| compound | space group | case | functional | remark | result |
|---|---|---|---|---|---|
| GaBAsSb | Pmm2, No. 25 | neutral Ga-on-Sb antisite (Ga_Sb), 32-atom simulation cell | optB88-vdW | - | density of states N(E) averaged over approximately E_F ± 0.4 eV 0.102 states/eV per atom |
| TaNbVW | - | (110) film, about 11 Å thick, with Mo for the outermost Nb | hybrid DFT (HSE06) | - | density of states N(E) averaged over approximately E_F ± 0.2 eV 0.855 states/eV per atom |
| MgSc₃In₂ | - | film, in (110) orientation,, roughly 8 Å in thickness, outermost In sites occupied by Al | DFT (r2SCAN) | - | calculated band gap 0.00 eV |
| VCr₃ | P4/mmm, No. 123 | - | HISS | - | density of states N(E) averaged over approximately E_F ± 0.4 eV 0.422 states/eV per atom |
| LiFeSn₂O₆ | C2/c, No. 15 | (001) surface plane, thickness t = 11.0 Å | DFT (r2SCAN) | not the ground state | calculated band gap 1.20 eV |
| RaMoF₆ | R-3m, No. 166 | Cl substituting for F (Cl_F), 1/18 substitution | r²SCAN0 | doubtful: the cell isn't fully relaxed | calculated largest spacing between adjacent energy levels near the Fermi level 3.310 eV; calculated HOMO-LUMO gap 3.310 eV; total magnetic moment per cell 6 Bohr magnetons; largest atomic spin magnetic moment 1.266 Bohr magnetons |
| EuCo₂Si₂ | I4/mmm, No. 139 | - | DFT-PBEsol | - | B_0 128 GPa |
| TiVAl₂ | P4/mmm, No. 123 | (110) surface plane, thickness t = 7.7 Å | HSEsol | doubtful: it includes the strain energy of another functional's geometry | surface formation energy 2.03 J/m2 |